When nickel on the germanium site (Ni_Ge) in rutile germanium dioxide (space group P42/mnm) is calculated with r2SCAN with HSE06 band edges (remark: such peaks were too low in GaN; this method missed its lab check on levels), the emission peak if radiative (hole capture at charge -1) is 1.18 eV. We ran PBE0-D3(BJ) on r2SCAN+rVV10 geometries on the reaction Si-OH + H2S → Si-SH + H2O of one molecule with one Si-OH bond in SiO2 glass with six Si atoms per OH group (represented by Si36O75H6) (scission of one typical 1.61 Å bond, first shell of attacked Si: 4 O, of departing O: 1 H + 1 Si, O-centered angle involving this bond 120°) (remark: the same calculation in r2SCAN+rVV10 missed its lab check on reaction energies; the glass is a bond-switching model) and found that its reaction energy (from the free gas and the empty glass, with the by-product removed to the gas, negative if favourable) is 0.53 eV. When the reaction Zn(C2H5)2(g) → ZnC2H5* + C2H5* (dissociative adsorption; ZnC2H5 goes to the P atom and C2H5 to the In atom) at two top atoms that face each other across a trough (bare In and bare P) on bare InP(110) (1.47 nm² supercell) is calculated with r2SCAN+rVV10, the Zn-P distance at the transition state (a bond that the reaction forms) is 2.44 Å, the C-In distance at the transition state (a bond that the reaction forms) is 2.46 Å and the Zn-C distance at the transition state (a bond that the reaction breaks) is 2.11 Å. When La on Hf's site next to Lu on Hf's site in monoclinic HfO2 (space group P21/c) (charge -1, spin 1/2, about C1 symmetry, nucleus: Hf with 7 O at 2.03 to 2.30 Å, 3.97 Å from the atom with the most spin) is calculated with r2SCAN on HSE06 geometries (remark: this charge is never the stable one), the net spin on the atom (in its Voronoi cell) is 0.005 electrons. We ran DLPNO-CCSD(T)/CBS//B3LYP-D4 plus ωB97M-V/SMD solvation on the HF-assisted H2O2 oxidation of the Si-Si bond of the Si model cluster SiH2(OH)-SiH3 in aqueous solution (3 extra explicit H2O, preassociated etchant at 1 mol/L, multistep oxidation) (remark: this method missed its lab check) and found that its Gibbs energy barrier at 25 °C (largest rise from the reactants or any minimum reached first) is 101.8 kJ/mol and its log10 of the Eyring rate per bond in s⁻¹ (25 °C, 1 mol/L of preassociated etchant) is -5.0. When a Ga atom (bonded to 4 O; 3.27 Å from the defect) at an O vacancy holding one H (charge +1; as H on metal; the missing O was bonded to 3 Ga; nearest metals Ga at 2.0 Å, Ga at 2.0 Å, Ga at 2.2 Å, Ga at 3.1 Å and Ga at 3.3 Å) in Ga2O3 with an amorphous structure is calculated with r2SCAN meta-GGA (remark: not checked against measurements; a learned potential made the glass; without the cell's charged background, about 0.2 eV higher per unit of positive charge; with the core hole its sign may differ), the initial-state Ga 1s binding-energy shift (relative to its element's mean in the defect-free film) is 0.45 eV and the initial-state Ga 1s binding-energy shift (relative to the same atom without the defect) is 0.16 eV. We ran rev-vdW-DF2 on the reaction W((CH3)3CN)2(N(CH3)2)2* → W((CH3)3CN)2(N(CH3)2)* + N(CH3)2* on Si-terminated tetragonal WSi2(112) (remark: this method puts whole depositions too far uphill) and found that its reaction energy (each species adsorbed separately) is -1.16 eV. When the 17 O atoms (those within 4 Å of the defect) at an O vacancy holding two H (charge 0; as two H on metals; the missing O was bonded to 2 In and 2 Zn; nearest metals Zn at 1.9 Å, In at 2.2 Å, In at 2.5 Å, Zn at 2.7 Å and Zn at 3.6 Å) in amorphous In-Zn-O with In:Zn = 1:5 is calculated with r2SCAN meta-GGA (remark: not checked against measurements; a learned potential made the glass), the mean initial-state O 1s binding-energy shift (relative to the same atoms without the defect) is 0.03 eV. We ran r2SCAN on HSE06 geometries on technetium on the magnesium site (Tc_Mg) in magnesium oxide (MgO) (space group Fm-3m) (charge 0, spin 1/2, about D4h symmetry, nucleus: Mg with 6 O at 2.09 to 2.12 Å, 2.99 Å from the atom with the most spin, mean of 4 alike) and found that its quadrupole coupling eQVzz/h of ²⁵Mg is 0.96 MHz and its net spin on the atom (in its Voronoi cell) is 0.003 electrons. When an H that isn't a hydroxyl's at an O vacancy holding one H (charge 0; with one electron trapped on metals) in amorphous Ga-Zn-O with Ga:Zn = 1:1 is calculated with HSE06 on r2SCAN geometries (remark: not checked against measurements; a learned potential made the glass; such forms are almost never the stable ones; some sites may ionize in a larger cell; some sites aren't minima in HSE06), the isotropic ¹H hyperfine coupling (mean over 33 sites) is 59 MHz, the isotropic ¹H hyperfine coupling (lowest of 33 sites) is -41 MHz, the isotropic ¹H hyperfine coupling (highest of 33 sites) is 253 MHz, the scatter (1σ) of the isotropic ¹H hyperfine coupling (over 33 sites) is 62 MHz, the isotropic ¹H hyperfine coupling (mean over the 3 sites where it's bonded to 1 Ga) is 60 MHz and the isotropic ¹H hyperfine coupling (mean over the 9 sites where it's bonded to 2 Ga) is 59 MHz. We ran r2SCAN+rVV10 on zirconium disulfide (ZrS2) (space group P-3m1) (1T, uniaxial stress, tensile along [0001], other stress components fully relaxed) and found that its strain energy (at 12.5% tensile strain) is 19.9 meV/atom and its strain energy (at 15% tensile strain) is 24.9 meV/atom. When the etch step (*Ge)2(*GeH)Ge• + Br2(g) → (*Ge)2(*GeH)GeBr + Br(g) (the dangling bond taking Br from Br2) on Ge(100)-2×1 with the dangling bond of every dimer atom saturated by one H (1.28 nm² surface cell) is calculated with rev-vdW-DF2//r2SCAN+rVV10 (remark: r2SCAN+rVV10 missed its lab check on barriers; no saddle was found; other bonds change too; semilocal DFT tends to lower or remove radicals' barriers), the overall barrier (largest rise from any state to a later one, desorption included) is 1.33 eV. When gaseous Ni(EtCp) (name: (ethylcyclopentadienyl)nickel) is calculated with binary-encounter-Bethe (BEB) theory on G0W0 levels//ωB97X-D3(BJ) (remark: not checked against measurements), the electron-impact ionization rate coefficient (Maxwellian electrons, kT = 2 eV) is 1.2e-15 m³/s, the electron-impact ionization rate coefficient (Maxwellian electrons, kT = 3 eV) is 7e-15 m³/s, the electron-impact ionization rate coefficient (Maxwellian electrons, kT = 5 eV) is 3.6e-14 m³/s and the electron-impact ionization rate coefficient (Maxwellian electrons, kT = 10 eV) is 1.6e-13 m³/s. When hydrogen interstitial near the interface between orthorhombic Hf0.5Zr0.5O2(100) and amorphous Al2O3 (0.9 Å into the orthorhombic Hf0.5Zr0.5O2 from interface 2, bonded to 1 O at charge +1, bonded to 1 Al + 1 Hf + 1 Zr at charge -1) is calculated with TASK (remark: one site in one model; the H stays a proton, with its electrons on the stack's own atoms; the same calculation in HSE06 missed its lab check), the effective correlation energy U (charge 0) is -3.70 eV. We ran optB88-vdW//rev-vdW-DF2 on the reaction AlCl* → Al* + Cl* on Al/Cu-terminated η2-CuAl(001) (axes b < c < a) (remark: this method puts whole depositions too far uphill) and found that its reaction energy (each species adsorbed separately) is -0.15 eV. When aluminum on the silicon site adjacent to antisite nitrogen on the oxygen sublattice (Al_Si–N_O) in disilicon dinitride oxide (Si2N2O) (space group Cmc21) (charge 0, spin 1, about C1 symmetry, nucleus: N with 1 Si at 1.75 Å and 1 Al at 1.88 Å, part of the defect and with the most spin) is calculated with r2SCAN on HSE06 geometries (remark: in a test radical the isotropic part was over 25% off the all-electron value), the isotropic ¹⁴N hyperfine coupling a is 41.3 MHz and the axial ¹⁴N hyperfine coupling b (A∥ = a + 2b) is -19.5 MHz. We ran LAK on r2SCAN geometries on an O atom (neighbours Ga at 1.86 Å (which has 4 O), In at 2.10 Å (4 O), In at 2.12 Å (5 O); 2.66 Å from the defect) at an O vacancy holding one H (charge 0; as H on metal; the missing O was bonded to 1 In, 1 Ga and 1 Zn; nearest metals Ga at 1.7 Å, Zn at 2.2 Å, In at 2.3 Å, Ga at 2.8 Å and Ga at 3.3 Å) in amorphous InGaZnO4 of low density (5.53 g/cm³) (remark: a learned potential made the glass; it may ionize in a larger cell; this form is never the stable one in HSE06) and found that its net s spin on the atom (in its PAW sphere) is 0.008 electrons and its net p spin on the atom (in its PAW sphere) is 0.060 electrons. When a Zn atom (bonded to 4 O at 1.95 to 2.19 Å) in amorphous Ga-Zn-O with Ga:Zn = 2:1 (melt-quench model no. 8, without defects) is calculated with LAK on r2SCAN geometries (remark: such values missed their lab check; a learned potential made the glass), the quadrupole coupling C_Q of ⁶⁷Zn is 26.7 MHz. We ran r2SCAN+rVV10 on the band of the skeletal bend at Mo bonded to five F and three Ru (mixed with the skeletal bend at Ru bonded to F and 9 Ru; one mode per cell) at the reacting site after the step MoF6 → MoF5* + F* on clean Ru(0001) surface (cell area 1.0 nm²) (remark: the product may have lower forms) and found that its share of the named motion in the band is 52 %. We ran DFT (PBEsol) on the band of the O-H stretch of weakly hydrogen-bonded OH bonded to Si (the lower in wavenumber of 2 such; one mode per cell) at the reacting site before the step In-O-H* + HfCl4 → In-O-HfCl3* + HCl (earlier: InMe3 binds at O-H and loses Me as CH4, then H2O replaces the grafted group's Me with OH, releasing CH4 (twice)) on α-cristobalite SiO2(101) with 4.9 single silanols per nm² (1.6 nm² cell) (remark: not checked against measurements; rough, from few k-points) and found that its infrared intensity (per cell, summed over both in-plane directions) is 530 km/mol. When GaN, layered hexagonal, buckling suppressed by constraint, cation-site dopants Mg (16.7%) and Si (16.7%) (Ga32Mg8Si8N48 SQS supercell, one configuration, coherent with wurtzite (0001) at -2% biaxial strain) is calculated with r2SCAN+rVV10 (remark: not checked against measurements), the lattice constant a is 3.102 Å and the lattice constant c is 5.272 Å. We ran HSE06 on r2SCAN+rVV10 geometries on polar orthorhombic (Pca21) ZrO2 with Sn on 6.25% of the cation sites ((001) layer under equibiaxial strain of 0%, one Zr30Sn2O64 special quasi-random cell, domain-wall-free switching through Pbcm with oxygen displaced across the cation layers) (remark: not checked against measurements) and found that its switching barrier is 167.8 meV per formula unit. We ran RPBE on r2SCAN geometries on dissolved Na in NbSi2 (space group P6222) (rich limits set by the pure elements or spontaneous vacancies, ignoring other compounds) (remark: the same calculation in r2SCAN missed its lab check) and found that its equilibrium activation energy of diffusion by Si vacancies, from its most stable site (Nb-rich) is 2.21 eV and its equilibrium activation energy of diffusion by Si vacancies, from its most stable site (Si-rich) is 3.74 eV. We ran PBE0-D3(BJ)//ωB97X-D3(BJ) on the gas-phase dissociative electron attachment e⁻ + WCl4(OiPr)2 → WCl3(OiPr)2 + Cl⁻ (remark: not checked against measurements) and found that its thermochemical threshold energy at 0 K is -0.88 eV.